We ran HSE03 on a neutral platinum vacancy (VPt) in Pt3In8Ga intermetallic (space group Pm-3m, cubic) (24-atom cell) and found that its mean density of states in a window of roughly ±0.4 eV centred on EF is 0.315 states/eV per atom. When a zinc-on-copper substitution (ZnCu) in SrCuIn3 intermetallic (space group I4mm, tetragonal) (1 in 5) is calculated with r2SCAN, the mean density of states in a window of roughly ±0.4 eV centred on EF is 0.364 states/eV per atom. When CoPdSi (space group P4/nmm) is calculated with r2SCAN, the mean density of states in a window of roughly ±0.4 eV centred on EF is 0.790 states/eV per atom. When TaW3SSe7 (space group Cm, monoclinic) is calculated with GFN1-xTB (tight binding) (remark: doubtful: the cell's symmetry or starting geometry may have kept it from a lower structure), the mean density of states in a window of roughly ±0.4 eV centred on EF is 0.349 states/eV per atom. When Ca2Au3Ga4Al (space group C222) is calculated with MS-B86bl, the mean density of states in a window of roughly ±0.4 eV centred on EF is 0.395 states/eV per atom. We ran HSE06 on HfNb2Sb (space group Cmcm) and found that its mean density of states in a window of roughly ±0.4 eV centred on EF is 0.498 states/eV per atom. We ran SCAN+rVV10 on a neutral silver-on-gold antisite defect (AgAu) in Au2AgAl intermetallic (space group P4/mmm, tetragonal) (32-atom cell) and found that its mean density of states in a window of roughly ±0.4 eV centred on EF is 0.274 states/eV per atom. When infinite-layer LaNiO2 is calculated with r2SCAN+rVV10, the mean density of states in a window of roughly ±0.4 eV centred on EF is 0.541 states/eV per atom and the largest on-site spin moment is 0.940 μ_B. When the ruthenium aluminum silicide Ru3Al2Si (space group P2/m, monoclinic) is calculated with HSE06, the mean density of states in a window of roughly ±0.4 eV centred on EF is 0.377 states/eV per atom. When Co3Ni8 (space group C2/m) is calculated with LDA, the mean density of states in a window of roughly ±0.4 eV centred on EF is 1.357 states/eV per atom, the near-EF spin polarization is -64.95 % and the largest on-site spin moment is 1.649 μ_B. When Si substituting for As (site 4 of 4) in In6AlP3As4 (space group Cm) (1 in 12) is calculated with HSE06, the mean density of states in a window of roughly ±0.4 eV centred on EF is 0.352 states/eV per atom. When Sc6Pd4CuAg intermetallic (space group I4/mmm, tetragonal) is calculated with r2SCAN, the mean density of states in a window of roughly ±0.4 eV centred on EF is 0.663 states/eV per atom and the E_mix (ref. Sc3Pd2Cu and Sc3Pd2Ag, both P4/mmm) is 6.261 meV per atom. When an arsenic-on-sulfur substitution (AsS) (site 4 of 5) in Mo2Re2S5Te3 (space group Pm, monoclinic) (1 in 10) is calculated with HSE06, the mean density of states in a window of roughly ±0.4 eV centred on EF is 0.292 states/eV per atom. We ran LAK on a neutral platinum vacancy (VPt) in calcium platinum phosphide CaPt4P2 (space group P42/mnm, tetragonal) (28-atom cell) and found that its mean density of states in a window of roughly ±0.4 eV centred on EF is 0.428 states/eV per atom. When a palladium-on-platinum substitution (PdPt) (next to 4 Co and 8 Fe) in Fe4CoPt3 intermetallic (space group C2/m, monoclinic) (1 in 12) is calculated with HSE06 (remark: doubtful: the cells may differ in a second way, such as a distortion that only some of them made, so their differences needn't come from the stated change), the mean density of states in a window of roughly ±0.4 eV centred on EF is 0.222 states/eV per atom, the near-EF spin polarization is -12.93 %, the total spin magnetic moment of the cell is 65.9 μ_B and the largest on-site spin moment is 3.586 μ_B. When a chlorine-on-oxygen substitution (ClO) (site 2 of 3) in barium ruthenium oxide Ba3Ru2O7 (space group I4/mmm, tetragonal) (3.57% Cl) is calculated with r2SCAN+D3(BJ), the mean density of states in a window of roughly ±0.4 eV centred on EF is 0.310 states/eV per atom, the near-EF spin polarization is -69.94 %, the total spin magnetic moment of the cell is 16.05 μ_B and the largest on-site spin moment is 1.353 μ_B. We ran HISS on ScAu4Zn3 intermetallic (space group P4/mmm, tetragonal) and found that its mean density of states in a window of roughly ±0.4 eV centred on EF is 0.279 states/eV per atom. We ran HSE06 on a neutral C vacancy in Zr4C2SiSn (space group P-6m2) (32-atom cell) and found that its mean density of states in a window of roughly ±0.4 eV centred on EF is 0.346 states/eV per atom. We ran vdW-DF on a rubidium-on-barium substitution (RbBa) in Ba2SrGa intermetallic (space group P4/mmm, tetragonal) (1 in 16) and found that its mean density of states in a window of roughly ±0.4 eV centred on EF is 1.048 states/eV per atom. When the silver copper iodide AgCu2I4 (space group I-4, tetragonal) is calculated with TM, the mean density of states in a window of roughly ±0.4 eV centred on EF is 0.783 states/eV per atom. We ran PBEsol on Pt substituting for Pd (site 3 of 5) in WPd12Sn3 (space group P4/mmm) (8.33% Pt) and found that its mean density of states in a window of roughly ±0.4 eV centred on EF is 0.503 states/eV per atom. We ran HSE06 on Y3Rh2 intermetallic (space group R-3, rhombohedral) and found that its mean density of states in a window of roughly ±0.4 eV centred on EF is 0.552 states/eV per atom. We ran r2SCAN on a neutral molybdenum-on-tungsten antisite defect (MoW) in tantalum tungsten molybdenum selenide TaW2MoSe8 (space group P-6m2, hexagonal) (36-atom cell) and found that its mean density of states in a window of roughly ±0.4 eV centred on EF is 0.206 states/eV per atom. We ran r2SCAN+SOC on a neutral sulfur-on-tin antisite defect (SSn) (next to 2 Se and 4 Te) in Sn2SSeTe2 (space group C2/m, monoclinic) (36-atom cell) and found that its mean density of states in a window of roughly ±0.4 eV centred on EF is 0.218 states/eV per atom. When a cobalt-on-ruthenium substitution (CoRu) in RuIr3 intermetallic (space group I4/mmm, tetragonal) (1 in 8) is calculated with HISS, the mean density of states in a window of roughly ±0.4 eV centred on EF is 0.547 states/eV per atom, the near-EF spin polarization is -3.56 % and the largest on-site spin moment is 2.468 μ_B. When ScPdSn intermetallic (space group P-62c, hexagonal) is calculated with HSE06 (remark: doubtful), the mean density of states in a window of roughly ±0.4 eV centred on EF is 0.305 states/eV per atom. When the neutral boron interstitial (B_{i}) in BaSrCa2Pt intermetallic (space group P4/mmm, tetragonal) (30-atom cell) is calculated with r2SCAN+rVV10, the mean density of states in a window of roughly ±0.4 eV centred on EF is 0.768 states/eV per atom. When a neutral Ta vacancy in TiTaFeCo (space group F-43m) (32-atom cell) is calculated with r2SCAN+rVV10 (remark: doubtful), the mean density of states in a window of roughly ±0.4 eV centred on EF is 0.555 states/eV per atom, the near-EF spin polarization is 51.06 %, the total spin magnetic moment of the cell is 11.66 μ_B and the largest on-site spin moment is 1.418 μ_B. We ran r2SCAN on an indium-on-aluminum substitution (InAl) (site 2 of 7) in WAl4 intermetallic (space group Cm, monoclinic) (1 in 24) and found that its mean density of states in a window of roughly ±0.4 eV centred on EF is 0.307 states/eV per atom. When a magnesium-on-platinum substitution (MgPt) in L12-ordered CoPt3 (1 in 24) is calculated with HSE06, the mean density of states in a window of roughly ±0.4 eV centred on EF is 0.519 states/eV per atom, the near-EF spin polarization is -7.82 % and the largest on-site spin moment is 2.498 μ_B. We ran MS-B86bl on a neutral tantalum vacancy (VTa) in tantalum rhodium carbide Ta2RhC (space group R-3m, rhombohedral) (28-atom cell) and found that its mean density of states in a window of roughly ±0.4 eV centred on EF is 0.558 states/eV per atom. We ran PBEsol on a neutral zinc vacancy (VZn) (site 2 of 3) in strontium zinc silicide Sr4Zn3Si (space group Pmm2, orthorhombic) (32-atom cell) and found that its mean density of states in a window of roughly ±0.4 eV centred on EF is 0.809 states/eV per atom.